Q: What does r2SCAN+rVV10 give for Bi₃O₂S₄Y in P4mm?
A: The average electron effective mass is 0.31 m_e.

Task: estimate the r²SCAN result for BaPt in Cmcm.
Answer: ρ 9.33 g/cm³, E_hull (compound itself excluded from the hull) 50 meV per atom, crystal binding energy relative to isolated atoms 4.70 eV per atom and D(E_F) 0.08 per eV per atom

Q: What does r²SCAN give for silver aluminum telluride in I4̄2d?
A: The heat of formation is -0.44 eV per atom.

Q: What does r2SCAN+rVV10 give for Br₂CoSeTe in Pm?
A: The ρ is 5.63 g/cm³, the E_hull (compound itself excluded from the hull) is 138 meV per atom, the crystal binding energy relative to isolated atoms is 2.89 eV per atom and the D(E_F) is 0.38 per eV per atom.

Task: estimate the r²SCAN result for GaHfPt₂ in I4/mmm.
Answer: heat of formation -0.90 eV per atom

Task: estimate the r2SCAN+rVV10 result for BaCsI₃ in Pnma (temperature: 300).
Answer: relative weight of four-phonon processes in the scattering of heat-conducting phonons at 300 K (r2SCAN Boltzmann transport) 10 % and κ-weighted median phonon MFP (r2SCAN, BTE, 300 K) 10.2 nm

Task: estimate the r²SCAN result for Ba2YPaO6 in Fm-3m.
Answer: ρ 6.73 g/cm³ and crystal binding energy relative to isolated atoms 6.77 eV per atom

Q: What does GGA-PBEsol give for P₂PdPtSr₂ in Imm2?
A: The PBEsol temperature derivative of pressure at constant volume and 300 K is 3.09 MPa/K.

Q: What does r2SCAN+rVV10 give for Ba₂N₃V in P1̄?
A: The volume is 18.4 Å^3/atom.

Q: What does HSE06 give for BaCs₂F₄Hg₂ in C2/m?
A: The computed smallest direct band-gap energy E_g,dir is 2.50 eV.

Q: What does isotropic Eliashberg theory in PBEsol give for GaHf₂Ta₅ in P4/mmm?
A: The T_c (isotropic Migdal–Eliashberg) is 7.6 K.

Task: estimate the r2SCAN+rVV10 result for IInPb₂Se₂ in P3m1.
Answer: magnetic moment 0.00 Bohr magnetons per atom